We ran DFT (r2SCAN) on half-Heusler HfRhSb (space group F-43m) and found that its bulk modulus is 155 GPa.
When yttrium aluminum oxide (Y3AlO6) (space group Cmc2_1) is calculated with DFT (r2SCAN), the bulk modulus is 152 GPa.